Calculated properties

orthorhombic perovskite CaRuO3 / r²SCAN / single-axis rms displacement u_rms (Ca, 298 K) 0.080 Å / single-axis rms displacement u_rms (Ru, 298 K) 0.051 Å / single-axis rms displacement u_rms (O, 298 K) 0.078 Å
CsGaS3 [P2_1/c, No. 14] / r²SCAN+rVV10 / single-axis rms displacement u_rms (Cs, 298 K) 0.185 Å / single-axis rms displacement u_rms (Ga, 298 K) 0.134 Å / single-axis rms displacement u_rms (S, 298 K) 0.151 Å
Pu(SeO3)2 [P2_1/c, No. 14] / r²SCAN / single-axis rms displacement u_rms (Pu, 298 K) 0.083 Å / single-axis rms displacement u_rms (Se, 298 K) 0.091 Å / single-axis rms displacement u_rms (O, 298 K) 0.121 Å
Ca(OH)Cl [P6_3mc, No. 186] / r²SCAN / single-axis rms displacement u_rms (Ca, 298 K) 0.111 Å / single-axis rms displacement u_rms (O, 298 K) 0.108 Å / single-axis rms displacement u_rms (H, 298 K) 0.185 Å / single-axis rms displacement u_rms (Cl, 298 K) 0.118 Å
Ba2Sr2Bi2O [I4/mmm, No. 139] / r²SCAN+rVV10 / single-axis rms displacement u_rms (Ba, 298 K) 0.117 Å / single-axis rms displacement u_rms (Sr, 298 K) 0.101 Å / single-axis rms displacement u_rms (Bi, 298 K) 0.101 Å / single-axis rms displacement u_rms (O, 298 K) 0.143 Å
Al3BC3 [P6_3cm, No. 185] / r²SCAN / single-axis rms displacement u_rms (Al, 298 K) 0.066 Å / single-axis rms displacement u_rms (B, 298 K) 0.071 Å / single-axis rms displacement u_rms (C, 298 K) 0.066 Å
K2SbB3O8 [P21/c] / r²SCAN / single-axis rms displacement u_rms (K, 298 K) 0.122 Å / single-axis rms displacement u_rms (Sb, 298 K) 0.066 Å / single-axis rms displacement u_rms (B, 298 K) 0.081 Å / single-axis rms displacement u_rms (O, 298 K) 0.100 Å
FeBr2·4H2O [P21/c] / r²SCAN+U+rVV10 / single-axis rms displacement u_rms (Fe, 298 K) 0.139 Å / single-axis rms displacement u_rms (O, 298 K) 0.175 Å / single-axis rms displacement u_rms (H, 298 K) 0.226 Å / single-axis rms displacement u_rms (Br, 298 K) 0.154 Å
NaBH4 [P4_2/nmc, No. 137] / r²SCAN / single-axis rms displacement u_rms (Na, 298 K) 0.171 Å / single-axis rms displacement u_rms (B, 298 K) 0.148 Å / single-axis rms displacement u_rms (H, 298 K) 0.224 Å
Zr2NiP [P2_1/m, No. 11] / r²SCAN / single-axis rms displacement u_rms (Zr, 298 K) 0.064 Å / single-axis rms displacement u_rms (Ni, 298 K) 0.071 Å / single-axis rms displacement u_rms (P, 298 K) 0.067 Å
LaAl4 [I4/mmm, No. 139] / r²SCAN / single-axis rms displacement u_rms (La, 298 K) 0.094 Å / single-axis rms displacement u_rms (Al, 298 K) 0.103 Å
NaReO4 [I41/a] / r²SCAN / single-axis rms displacement u_rms (Na, 298 K) 0.150 Å / single-axis rms displacement u_rms (Re, 298 K) 0.107 Å / single-axis rms displacement u_rms (O, 298 K) 0.132 Å
RbLuS2 [R-3m, No. 166] / r²SCAN+rVV10 / single-axis rms displacement u_rms (Rb, 298 K) 0.118 Å / single-axis rms displacement u_rms (Lu, 298 K) 0.084 Å / single-axis rms displacement u_rms (S, 298 K) 0.088 Å
La3MgAlSe7 [P63] / r²SCAN+rVV10 / single-axis rms displacement u_rms (La, 298 K) 0.099 Å / single-axis rms displacement u_rms (Mg, 298 K) 0.101 Å / single-axis rms displacement u_rms (Al, 298 K) 0.098 Å / single-axis rms displacement u_rms (Se, 298 K) 0.097 Å
RbSmS2 [R-3m] / r²SCAN+rVV10 / single-axis rms displacement u_rms (Rb, 298 K) 0.123 Å / single-axis rms displacement u_rms (Sm, 298 K) 0.088 Å / single-axis rms displacement u_rms (S, 298 K) 0.094 Å
Ca2MnWO6 [R3, No. 146] / r²SCAN+U / single-axis rms displacement u_rms (Ca, 298 K) 0.089 Å / single-axis rms displacement u_rms (Mn, 298 K) 0.077 Å / single-axis rms displacement u_rms (W, 298 K) 0.062 Å / single-axis rms displacement u_rms (O, 298 K) 0.089 Å